Within r²SCAN+D3(BJ), Cs4Pd2TeSe3 (Pm) (remark: doubtful: the cell and its end members may not have kept one structure) is found to have an energy of mixing from Cs2PdTe2 and Cs2PdSe2 in the Pbam structure of 8.447 meV/atom.